PBEsol predicts that ordered AlP0.5As0.5 (space group R3m) (under uniaxial strain of +1.5% in the [0001] direction) has an elastic strain energy of 1.990 meV/atom and a uniaxial stress σ (positive in tension) of 2.015 GPa. PBEsol gives trizirconium tetranitride (Zr3N4) (space group I-43d) a density of 5.027 g cm⁻³, an average nearest-neighbor distance of 2.063 angstrom, a unit cell dimension a of 7.581 angstrom and a ⟨d⟩ from the Zr site to its 4 NNs of 2.063 angstrom. Experimentally, Zr3N4 (cubic (c-Zr3N4), I-43d) has a density of 7.15 g/cm³. optB88-vdW predicts that MgCdTe2 (space group P3m1) (remark: doubtful: it includes the strain energy of another functional's geometry) has an E_f of -0.66 eV/atom. rev-vdW-DF2 predicts that W2TiMoSe8 (space group Pmm2) (under 0.5 GPa) has a V/N of 21.0 Å3/atom.